{"formula": "O(2×2)/Ru(0001) surface with hcp-site O at 1/4 ML coverage", "case": "surface Ru atom (bonded to O and 9 Ru, and to O of the adsorbate; 1.1 Å below the adsorbate-free surface's top heavy atom) beside intact adsorbed Si(OEt)4, coverage = 0.99/nm2", "xc": "r2SCAN ΔSCF on r2SCAN+rVV10 geometries", "remark": "its lab check passed, but had no case like this", "Fermi-referenced Ru 3d5/2 XPS binding energy calibrated to a single measured peak [eV]": 280.15, "Ru 3d5/2 BE shift from the substrate signal [eV]": 0.16, "initial-state contribution to the Ru 3d5/2 core-level shift relative to the substrate peak [eV]": 0.22, "final-state (screening) contribution to the Ru 3d5/2 binding energy shift from the substrate line [eV]": -0.06}